Compound & Symmetry & System & Functional & Result \\
\hline
AlB$_{3}$N$_{4}$ & Imm2, #44 & pressurized to 8 GPa & PBE+D3(BJ) & lattice parameter along the a axis 2.616 angstrom; b-axis length 11.11 angstrom; unit-cell parameter c 4.688 angstrom; D$_{calc}$ 2.814 g/cm3; average nearest-neighbor distance ⟨d$_{NN}$⟩ 1.490 angstrom; distance from boron to the closest atom in its first coordination shell 1.358 angstrom \\
K5AgTe3 & P-62m & - & PBEsol & lattice parameter along the a axis 9.381 angstrom; unit-cell parameter c 5.017 angstrom; D$_{calc}$ 2.980 g/cm3; average nearest-neighbor distance ⟨d$_{NN}$⟩ 3.119 angstrom \\
MgNa$_{4}$Te$_{2}$Cl$_{2}$ & I4/mmm, #139 & - & PBE & lattice parameter along the a axis 5.890 angstrom; unit-cell parameter c 13.70 angstrom; D$_{calc}$ 3.091 g/cm3; average nearest-neighbor distance ⟨d$_{NN}$⟩ 2.796 angstrom \\
TiTa$_{2}$Si$_{6}$ & C222, #21 & -3% uniaxial strain parallel to [010] & PBEsol & lattice parameter along the a axis 4.751 angstrom; b-axis length 7.972 angstrom; unit-cell parameter c 6.580 angstrom; D$_{calc}$ 7.706 g/cm3; average nearest-neighbor distance ⟨d$_{NN}$⟩ 2.551 angstrom; distance from tantalum to the closest atom in its first coordination shell 2.594 angstrom \\